the reactant complex of the gas-phase insertion Pt(CH3)3Cp + SiH2 → Pt(SiH2CH3)(CH3)2Cp, singlet / r²SCAN-D4//ωB97X-D3(BJ) (remark: not checked against measurements) / H_rel (298 K, separated reactants as zero) -33.9 kJ mol⁻¹